compound; system; theory; remark; Ga 1s binding energy shift in the initial-state approximation, relative to the Ga mean in the pristine film [eV]; initial-state Ga 1s core-level binding energy shift relative to the same atom in the defect-free structure [eV]
amorphous In-Ga-O with In:Ga = 1:2; "Ga atom (bonded to 4 O; 3.76 Å from the defect) at interstitial H (charge -1; as H on metal; nearest metals Ga at 1.7 Å, In at 2.1 Å, Ga at 2.5 Å, Ga at 3.1 Å and Ga at 3.4 Å)"; r²SCAN; "not checked against measurements; a learned potential made the glass; usually not the lowest form at this charge; without the cell's charged background, about 0.2 eV higher per unit of positive charge; with the core hole its sign may differ"; 0.14; -0.03
amorphous Ga-Zn oxide (Ga:Zn = 5:1); "Ga atom (bonded to 4 O; 3.88 Å from the defect) at an O vacancy (charge +2; the missing O was bonded to 3 Ga; nearest metals Ga at 2.0 Å, Ga at 2.1 Å, Ga at 2.7 Å, Ga at 2.7 Å and Zn at 3.2 Å)"; r²SCAN; "not checked against measurements; a learned potential made the glass; without the cell's charged background, about 0.2 eV higher per unit of positive charge; with the core hole its sign may differ"; 0.32; 0.10
amorphous In-Ga-O with In:Ga = 1:5; "Ga atom (bonded to 5 O; to 4 O without the defect; 3.62 Å from the defect) at an O vacancy holding one H (charge +1; as H on metal; the missing O was bonded to 3 Ga; nearest metals Ga at 1.5 Å, Ga at 1.9 Å, Ga at 3.4 Å, Ga at 3.6 Å and Ga at 3.6 Å)"; r²SCAN; "not checked against measurements; a learned potential made the glass; includes a lasting rearrangement of the glass; without the cell's charged background, about 0.2 eV higher per unit of positive charge; with the core hole its sign may differ"; -0.11; -0.09
amorphous Ga-Zn-O with Ga:Zn = 1:1; "Ga atom (bonded to 4 O; 1.97 Å from the defect) at an O vacancy (charge +2; the missing O was bonded to 2 Ga and 1 Zn; nearest metals Ga at 2.0 Å, Ga at 2.1 Å, Zn at 2.5 Å, Ga at 3.3 Å and Ga at 3.4 Å)"; r²SCAN; "not checked against measurements; a learned potential made the glass; without the cell's charged background, about 0.2 eV higher per unit of positive charge; with the core hole its sign may differ"; 0.63; 0.98
amorphous Ga-Zn-O with Ga:Zn = 2:1; "Ga atom (with a share of the trapped electrons; neighbours O at 1.86, 1.88 and 2.03 Å; nearest metal Ga at 2.55 Å; 1.73 Å from the defect) at an O vacancy holding one H (charge -1; as H on metal; the missing O was bonded to 3 Ga; nearest metals Ga at 1.6 Å, Ga at 1.7 Å, Ga at 2.2 Å, Zn at 3.3 Å and Ga at 3.5 Å)"; r²SCAN; "not checked against measurements; a learned potential made the glass; metals trap two of the electrons; without the cell's charged background, about 0.2 eV higher per unit of positive charge; with the core hole its sign may differ"; 0.03; -0.28